DFT results

r2SCAN run on amorphous oxide of Ga and Zn in the atomic ratio 1:5, O atom (bonded to 1 Ga and 2 Zn at 1.81 to 1.95 Å), no defects, quench #6 (remark: such values missed their lab check; a learned potential made the glass) finished: quadrupole coupling C_Q of ¹⁷O = 4.63 MHz, field-gradient asymmetry η = 0.24
rev-vdW-DF2 run on bare TiN(100), ordered monolayer of the carboxylic acid C7HF5O2 (R-COOH → RCOO* + ½ H2, R = pentafluorophenyl), 3.74 molecules per nm², 2 per cell (remark: this kind of calculation missed its lab check; such tilts were far too large) finished: mean tilt of the tails from the surface normal = 14 degrees
B3LYP-D4/C-PCM run on the second intermediate in the aqueous cleavage of the Si-N bond of SiF3-N(SiH3)2 (a cluster model of silicon nitride) by water (helped by acetic acid), 3 further explicit waters, etchant at 1 mol/L, associative path; at this point: adduct finished: Si-N distance (bond to the leaving group) = 1.741 Å, Si-O distance (new bond) = 1.674 Å, angle between the new bond and the bond to the leaving group = 123 degrees
r2SCAN run on RhAl(110)/O-terminated α-quartz SiO₂(0001) coincidence interface with Co substituted on Rh sites, most stable solute position, Γ = 1/1.25 atoms/nm², 10:6 interface supercell, twisted by 0°, SiO₂ lattice strained 0.9% and -1.1% (remark: an idealized interface, with no sites tried inside the SiO2; the partner has distorted) finished: shortest Co-Rh distance from the solute = 2.54 Å, shortest Co-Al distance from the solute = 2.84 Å, shortest Co-O distance from the solute = 3.18 Å, Bader charge of the Co solute = 0.39 e, Hirshfeld magnetic moment of the Co solute = 2.18 μB, Voronoi volume of the Co solute = 16.6 Å³
r2SCAN run on amorphous oxide of Ga and Zn in the atomic ratio 5:1, Ga atom (bonded to 5 O; 3.80 Å from the defect) at interstitial H (charge +1; as a hydroxyl; nearest metals Ga at 2.4 Å, Ga at 2.4 Å, Ga at 2.8 Å, Ga at 3.0 Å and Ga at 3.1 Å) (remark: such values missed their lab check; a learned potential made the glass) finished: quadrupole coupling C_Q of ⁷¹Ga = -15.8 MHz, field-gradient asymmetry η = 0.53
PBEsol run on bare Rh(111) surface, band of the skeletal bend at B bonded to two F and two Rh (mixed with the antisymmetric Rh-B stretch of B bonded to two F and two Rh; the lower in wavenumber of 2 such; one mode per cell) at the reacting site before the step F* + BF2* → BF3 (earlier: BF3 dissociates at its bond to F), simulation cell of 1.0 nm² (remark: such values missed their lab check in r2SCAN+rVV10) finished: harmonic wavenumber = 328 cm-1
r2SCAN run on amorphous In-Ga oxide (In:Ga = 1:2), O atom (bonded to 1 In and 2 Ga; to 3 Ga without the defect; 1.89 Å from the defect) at an O vacancy (charge +2; the missing O was bonded to 2 In and 1 Ga; nearest metals In at 1.6 Å, Ga at 2.6 Å, In at 2.6 Å, Ga at 3.1 Å and Ga at 3.6 Å) (remark: not checked against measurements; a learned potential made the glass; includes a lasting rearrangement of the glass; without the cell's charged background, about 0.2 eV higher per unit of positive charge; with the core hole its sign may differ) finished: initial-state O 1s binding-energy shift (relative to its element's mean in the defect-free film) = 0.18 eV, initial-state O 1s binding-energy shift (relative to the same atom without the defect) = 0.14 eV
r²SCAN+rVV10 run on fluorinated m-ZrO₂(1̄11) with 18.0 F/nm², reaction Zr* + 4 F* + 3 SiBr4(g) → Zr vacancy + ZrFBr3(g) + 3 SiFBr3(g) at a top Zr atom (originally bonded to 6 F; already out on the surface, 6.4 Å from its lattice site), for a reconstructed variant of the surface, lateral cell area 1.33 nm² (remark: this method missed its lab check on which materials etch; the surface has many rebuilt forms, and lower ones may exist; the surface is metastable, as it has a lower form) finished: overall reaction energy per atom removed = 1.41 eV